First-principles data

CuCr2O4(SO4)2 in P-1; r²SCAN; site magnetic moment (max.): 1.97 Bohr magnetons; magnetic polarization J: 0.05 T; abs(P(E_F)): 100 %; energy of the lowest non-ferromagnetic order relative to the ferromagnetic state: -37 meV per magnetic atom
W₂RhB₂ in Cmmm; r²SCAN; theoretical density: 14.64 g/cm³; energy relative to competing phases: 111 meV/atom; atomisation energy per atom: 7.01 eV atom⁻¹; total DOS at the Fermi energy: 0.58 per eV per atom
EuAlSi in P6₃/mmc; r²SCAN; theoretical density: 5.02 g/cm³; energy relative to competing phases: 10 meV/atom; atomisation energy per atom: 4.03 eV atom⁻¹; total DOS at the Fermi energy: 0.54 per eV per atom
Ca₂RuO₃Br in Cmcm; r²SCAN+rVV10; theoretical density: 4.82 g/cm³; energy relative to competing phases: 122 meV/atom; atomisation energy per atom: 5.24 eV atom⁻¹
AlBN₂ in P2₁/c, compare: mixture; DFT-LDA; V_LDA: 9.42 Å³ per atom; LDA-calculated formation enthalpy ΔH_f at 0 K: -1.445 eV atom⁻¹
SrAgSn in P6₃/mmc; r²SCAN; theoretical density: 6.02 g/cm³; atomisation energy per atom: 3.15 eV atom⁻¹; total DOS at the Fermi energy: 0.51 per eV per atom
Al₂VO₄(PO₄) in P2₁2₁2; r²SCAN; volume: 16.3 Å³ per atom
YCr₄Al₈ in I4/mmm; r²SCAN; theoretical density: 4.04 g/cm³; energy relative to competing phases: -4 meV/atom; atomisation energy per atom: 3.91 eV atom⁻¹; total DOS at the Fermi energy: 0.28 per eV per atom